Relaxed structures from a DFT study of interstitial H in amorphous In-Sn-Zn oxide (In:Sn:Zn = 1:1:1)

They can include metastable forms and reference structures, such as a clean host or a free molecule. Learned potentials proposed many of the starting structures, and made any amorphous part.

A periodic cell (HIn20O90Sn20Zn20, charge -1), relaxed in r2SCAN:
151
Lattice="12.3231 0 0 0 12.3231 0 0 0 12.3231" pbc="T T T"
O 1.058 6.484 0.023
O 5.443 9.962 0.059
O 10.539 10.925 0.103
O 0.798 10.541 0.181
Zn 2.506 11.408 0.348
Zn 8.793 11.798 0.305
O 1.439 0.849 0.409
In 5.402 5.209 0.575
O 7.647 4.928 0.745
Zn 10.608 1.901 0.819
O 10.521 5.54 1.035
O 5.537 3.205 1.085
O 5.678 7.344 1.086
O 8.617 8.339 1.06
O 2.498 8.452 1.08
In 7.551 2.833 1.157
In 4.512 1.445 1.251
O 11.64 8.573 1.324
O 8.917 1.234 1.417
O 2.675 4.92 1.361
O 6.314 0.525 1.528
O 11.86 2.988 1.706
In 8.84 6.372 1.812
Sn 11.759 10.583 1.763
O 3.776 11.514 1.822
In 5.883 10.682 1.982
O 8.049 11.004 1.956
O 11.674 0.264 2.112
Sn 0.952 1.698 2.3
In 2.17 6.742 2.301
O 2.963 2.059 2.397
Zn 11.446 4.721 2.508
H 3.359 11.571 2.703
O 4.995 5.288 2.755
Zn 8.694 9.336 2.871
Sn 7.748 0.463 2.993
In 3.217 3.995 3.239
O 0.173 6.378 3.235
Sn 5.641 7.272 3.171
O 0.762 9.822 3.219
O 6.562 9.079 3.275
O 10.483 10.292 3.323
O 7.464 2.629 3.368
O 7.421 6.129 3.41
O 3.735 7.979 3.43
O 9.596 7.532 3.593
In 11.57 8.282 3.607
O 9.828 4.692 3.718
O 1.185 3.365 3.752
Zn 2.554 9.547 3.766
O 6.255 11.771 3.985
O 0.927 0.692 4.118
In 6.237 4.335 4.174
O 2.528 5.761 4.208
O 9.199 0.682 4.306
In 11.258 12.203 4.335
O 3.455 11.073 4.616
In 9.266 2.941 4.719
Sn 4.525 0.575 4.785
Zn 0.714 5.3 4.76
Sn 8.95 6.102 5.001
O 4.386 3.781 5.058
Zn 6.575 10.151 5.079
O 11.156 2.083 5.209
O 5.503 6.595 5.166
Sn 0.856 2.268 5.449
O 8.371 10.512 5.495
O 7.667 4.515 5.642
In 3.441 6.96 5.633
O 11.338 8.293 5.722
O 2.368 8.858 5.725
O 8.124 7.659 6.025
O 2.805 1.682 6.139
O 5.279 9.188 6.111
O 0.62 4.155 6.226
O 10.858 11.412 6.244
In 8.955 0.072 6.4
O 10.138 5.324 6.441
In 9.646 9.239 6.473
Sn 3.553 10.321 6.534
O 5.832 1.972 6.64
O 8.8 2.211 6.628
Zn 0.691 8.217 6.555
O 4.871 11.855 6.646
Sn 6.251 7.534 6.838
O 1.75 6.516 6.927
Sn 4.103 3.083 6.956
O 0.349 1.285 7.167
Zn 10.843 2.199 7.315
In 7.21 3.44 7.496
O 4.407 7.008 7.646
O 2.207 11.49 7.747
O 7.566 12.024 7.843
O 5.257 4.249 8.045
Sn 2.064 1.17 8.149
O 2.377 3.331 8.095
Sn 1.117 4.902 8.07
Sn 5.762 0.528 8.178
Zn 11.249 11.541 8.184
O 7.079 9.059 8.284
Sn 10.236 5.248 8.424
O 6.931 6.356 8.369
O 0.816 8.795 8.4
O 3.491 9.393 8.388
O 9.735 10.141 8.406
O 10.105 0.804 8.509
O 11.541 3.603 8.518
O 9.741 7.335 8.537
O 4.027 1.474 8.685
Zn 2.515 7.512 8.657
O 12.05 6.125 8.848
O 8.568 4.035 8.933
Zn 11.502 8.072 9.136
Zn 5.247 9.367 9.136
O 6.716 1.933 9.327
Sn 8.022 10.751 9.337
Sn 1.893 10.267 9.404
O 2.494 5.71 9.501
In 4.956 5.88 9.455
Sn 8.016 7.668 9.454
O 5.86 11.204 9.526
O 0.044 11.042 9.681
O 1.183 1.307 9.966
In 8.849 1.606 9.951
Zn 12.076 2.724 10.198
O 5.436 7.938 10.37
Zn 5.183 2.696 10.464
O 9.988 5.237 10.48
O 2.22 8.624 10.686
O 8.285 9.265 10.739
O 6.054 4.521 10.776
O 2.965 11.284 10.787
O 8.327 12.084 10.796
Sn 8.083 4.722 10.954
O 7.813 6.706 11.149
O 11.43 8.054 11.082
Zn 2.603 1.639 11.246
O 3.418 3.363 11.195
O 0.53 4.185 11.158
Zn 4.932 11.495 11.188
O 10.899 1.531 11.256
In 12.164 12.21 11.353
O 4.53 1.012 11.562
O 8.444 2.857 11.556
Sn 2.327 4.983 11.568
In 11.547 5.803 11.615
O 4.004 6.12 11.596
In 4.086 8.233 11.999
Zn 9.974 8.979 12.097
Zn 7.005 8.35 12.209
Sn 0.825 8.478 12.19

A periodic cell (HIn20O90Sn20Zn20, charge -1), relaxed in HSE06:
151
Lattice="12.3231 0 0 0 12.3231 0 0 0 12.3231" pbc="T T T"
O 5.425 9.946 0.061
O 10.546 10.917 0.122
O 0.793 10.532 0.195
Zn 8.799 11.786 0.303
O 1.435 0.847 0.431
Zn 2.498 11.412 0.361
In 5.434 5.21 0.556
O 7.675 4.944 0.716
Zn 10.654 1.82 0.872
O 5.588 3.193 0.978
In 7.595 2.868 1.138
O 10.533 5.549 1.066
O 5.685 7.328 1.084
O 8.618 8.323 1.05
O 2.487 8.417 1.075
In 4.53 1.47 1.245
O 11.647 8.573 1.327
O 8.9 1.241 1.406
O 2.622 4.919 1.39
O 6.293 0.508 1.533
O 11.868 2.963 1.752
In 8.846 6.373 1.82
Sn 11.767 10.571 1.774
O 3.778 11.499 1.829
In 5.879 10.682 1.968
O 8.037 11.012 1.954
O 11.685 0.248 2.127
Sn 0.976 1.7 2.318
In 2.167 6.737 2.318
O 2.981 2.075 2.382
Zn 11.446 4.713 2.534
O 5.011 5.26 2.735
H 3.378 11.573 2.711
Zn 8.697 9.339 2.843
Sn 7.729 0.474 2.973
In 3.216 4.001 3.249
Sn 5.636 7.263 3.157
O 0.761 9.796 3.213
O 7.459 2.639 3.34
O 0.19 6.386 3.266
O 6.542 9.074 3.252
O 10.488 10.288 3.318
O 7.418 6.132 3.403
O 3.736 7.969 3.417
O 9.601 7.516 3.601
In 11.565 8.276 3.609
O 9.817 4.68 3.739
O 1.212 3.355 3.776
Zn 2.555 9.55 3.785
O 6.26 11.777 3.973
O 0.912 0.705 4.12
In 6.24 4.332 4.168
O 2.554 5.764 4.22
O 9.174 0.692 4.289
In 11.239 12.229 4.333
O 3.455 11.071 4.638
In 9.259 2.933 4.72
Sn 4.529 0.562 4.788
Zn 0.752 5.316 4.798
O 4.405 3.765 5.05
Sn 8.939 6.096 5.004
Zn 6.571 10.146 5.049
O 11.151 2.083 5.207
O 5.5 6.62 5.151
Sn 0.85 2.271 5.458
O 8.358 10.517 5.506
O 7.661 4.513 5.63
In 3.447 6.973 5.636
O 11.346 8.345 5.719
O 2.389 8.863 5.74
O 8.123 7.659 6.024
O 2.793 1.699 6.148
O 5.287 9.203 6.123
O 0.609 4.147 6.244
O 10.829 11.46 6.237
In 8.923 0.075 6.383
O 10.12 5.353 6.447
In 9.643 9.254 6.453
Sn 3.561 10.33 6.549
O 8.791 2.206 6.619
Zn 0.699 8.237 6.561
O 5.839 1.975 6.661
O 4.871 11.862 6.657
Sn 6.247 7.547 6.821
Sn 4.112 3.074 6.949
O 1.747 6.51 6.908
O 0.358 1.293 7.167
Zn 10.843 2.191 7.323
In 7.208 3.445 7.49
O 4.407 7.02 7.625
O 2.217 11.497 7.76
O 7.567 12.046 7.859
O 5.259 4.263 8.01
Sn 2.068 1.176 8.142
O 2.391 3.344 8.084
Sn 1.14 4.904 8.065
Sn 5.759 0.537 8.185
Zn 11.21 11.552 8.199
O 7.075 9.066 8.29
Sn 10.25 5.245 8.421
O 6.913 6.397 8.351
O 0.826 8.794 8.41
O 3.487 9.405 8.392
O 9.705 10.149 8.38
O 10.098 0.83 8.543
O 11.524 3.599 8.529
O 9.76 7.323 8.549
O 4.024 1.475 8.666
Zn 2.514 7.517 8.659
O 12.064 6.106 8.82
O 8.542 4.113 8.902
Zn 5.245 9.357 9.14
Zn 11.531 8.035 9.159
O 6.711 1.932 9.338
Sn 8.004 10.742 9.324
In 4.957 5.883 9.431
Sn 8.035 7.672 9.422
Sn 1.892 10.271 9.408
O 2.51 5.713 9.5
O 5.854 11.208 9.52
O 0.05 11.049 9.678
O 1.192 1.309 9.954
In 8.822 1.571 9.969
Zn 12.069 2.715 10.211
O 5.383 7.918 10.369
Zn 5.195 2.705 10.515
O 10.002 5.231 10.48
O 6.058 4.548 10.749
O 2.206 8.643 10.698
O 8.281 9.256 10.714
O 2.948 11.281 10.794
O 8.32 12.054 10.791
Sn 8.086 4.732 10.913
O 7.81 6.707 11.101
O 11.435 8.041 11.096
Zn 2.594 1.638 11.247
O 3.407 3.364 11.22
O 0.536 4.182 11.166
Zn 4.915 11.486 11.181
O 10.922 1.502 11.296
In 12.178 12.192 11.356
O 8.436 2.873 11.516
O 4.511 1.003 11.575
Sn 2.324 4.98 11.587
In 11.541 5.775 11.643
O 3.994 6.102 11.633
In 4.072 8.211 12.006
Zn 9.982 8.975 12.097
Zn 7.006 8.327 12.186
Sn 0.822 8.469 12.196
O 1.05 6.481 12.315

A periodic cell (In20O90Sn20Zn20), relaxed in r2SCAN:
150
Lattice="12.3231 0 0 0 12.3231 0 0 0 12.3231" pbc="T T T"
O 1.047 6.467 0.026
O 10.477 10.899 0.121
O 0.768 10.541 0.161
Zn 8.758 11.815 0.338
O 1.502 0.853 0.442
Zn 2.514 11.303 0.445
In 5.386 5.192 0.552
O 7.604 4.857 0.744
Zn 10.61 1.855 0.879
O 5.38 3.163 1.025
In 7.404 2.733 1.102
O 10.507 5.551 1.059
O 5.65 7.338 1.065
O 8.585 8.339 1.072
O 2.491 8.441 1.068
In 4.407 1.311 1.228
O 11.629 8.566 1.337
O 8.893 1.226 1.426
O 2.619 4.862 1.352
O 6.325 0.626 1.528
O 11.88 2.962 1.724
O 3.859 11.534 1.728
In 8.803 6.349 1.804
Sn 11.732 10.582 1.751
In 5.765 10.702 1.878
O 7.921 11.028 2.029
O 11.666 0.264 2.065
Sn 0.986 1.657 2.309
In 2.165 6.719 2.291
Zn 11.441 4.699 2.503
O 3.043 1.908 2.623
O 4.968 5.312 2.71
Zn 8.649 9.35 2.857
Sn 7.686 0.517 3.018
Sn 5.588 7.305 3.144
In 3.239 3.953 3.179
O 0.189 6.389 3.237
O 0.743 9.868 3.203
O 7.433 2.661 3.349
O 6.432 9.165 3.259
O 10.443 10.306 3.312
O 7.391 6.189 3.39
O 3.676 8.02 3.434
O 9.576 7.557 3.587
In 11.563 8.286 3.594
Zn 2.587 9.719 3.649
O 1.196 3.344 3.728
O 9.817 4.718 3.721
O 0.829 0.675 4.129
In 6.249 4.393 4.114
O 6.065 12.069 4.128
O 2.571 5.704 4.195
O 9.163 0.704 4.3
In 11.19 12.178 4.317
In 9.227 2.975 4.716
Zn 0.74 5.32 4.748
O 3.398 11.154 4.753
O 4.468 3.548 4.909
Sn 8.961 6.134 5.008
Zn 6.447 10.17 5.042
O 5.459 6.561 5.123
Sn 4.496 0.47 5.161
O 11.091 2.094 5.267
Sn 0.802 2.272 5.399
O 8.233 10.578 5.436
O 7.65 4.545 5.617
In 3.393 7.01 5.585
O 11.268 8.313 5.704
O 2.268 8.869 5.675
O 2.922 1.563 5.942
O 8.089 7.687 6.007
O 5.178 9.121 6.047
O 0.556 4.148 6.178
O 10.755 11.4 6.235
In 8.871 0.104 6.39
In 9.573 9.313 6.381
O 5.674 1.731 6.463
O 10.101 5.313 6.462
O 8.68 2.212 6.6
Zn 0.613 8.206 6.553
Sn 3.453 10.215 6.59
Sn 6.208 7.502 6.8
O 4.859 11.656 6.828
Sn 4.087 3.045 6.864
O 1.688 6.505 6.875
O 0.408 1.27 7.101
Zn 10.859 2.186 7.302
In 7.209 3.471 7.47
O 4.359 6.971 7.596
O 2.16 11.45 7.773
O 2.342 3.266 7.894
O 5.266 4.213 7.884
O 7.552 12.015 7.891
Sn 1.076 4.874 8.021
Sn 2.036 1.12 8.183
Zn 11.158 11.486 8.195
Sn 5.732 0.467 8.257
O 6.883 6.301 8.316
O 7.016 9.024 8.262
O 0.757 8.773 8.406
O 3.427 9.323 8.429
O 9.679 10.087 8.375
O 10.093 0.817 8.467
O 11.563 3.58 8.5
Sn 10.218 5.224 8.45
O 3.988 1.461 8.607
O 9.681 7.256 8.623
Zn 2.438 7.469 8.651
O 12.032 6.107 8.842
O 8.552 4.021 8.927
Zn 11.431 8.05 9.137
Zn 5.206 9.325 9.137
O 6.672 1.97 9.22
O 2.484 5.639 9.437
In 4.902 5.831 9.396
Sn 7.917 7.613 9.45
Sn 1.825 10.236 9.437
Sn 7.988 10.697 9.351
O 5.83 11.156 9.559
O 12.307 11.044 9.681
In 8.825 1.565 9.927
O 1.143 1.312 9.968
Zn 12.017 2.733 10.23
O 5.42 7.845 10.311
Zn 5.199 2.692 10.546
O 10.014 5.069 10.521
O 6.025 4.515 10.718
O 2.185 8.593 10.688
O 8.249 9.212 10.725
O 2.88 11.305 10.792
O 8.31 12.051 10.792
Sn 8.07 4.676 10.96
O 3.36 3.329 11.095
O 11.403 8.034 11.092
Zn 2.613 1.576 11.226
O 0.496 4.179 11.166
O 7.83 6.658 11.161
Zn 4.844 11.443 11.199
O 10.869 1.517 11.28
In 12.164 12.215 11.364
O 4.567 1.004 11.494
O 8.286 2.774 11.506
Sn 2.295 4.937 11.565
In 11.52 5.802 11.631
O 3.96 6.081 11.583
In 4.07 8.187 11.963
Zn 9.94 8.962 12.09
Zn 6.99 8.352 12.213
Sn 0.802 8.458 12.202
O 5.475 9.877 12.275
